Within DD-PBE0 on HSE06 geometries, Cd on Ga's site next to Fe on Ga's site in wurtzite GaN [P63mc] (charge 0, spin 2, about C1 symmetry, nucleus: Ga with 4 N at 1.93 to 1.96 Å, 3.23 Å from the atom with the most spin) (remark: the isotropic part lacks core polarization) is found to have an isotropic ⁶⁹Ga hyperfine coupling a of 21.7 MHz and an axial ⁶⁹Ga hyperfine coupling b (A∥ = a + 2b) of 2.00 MHz.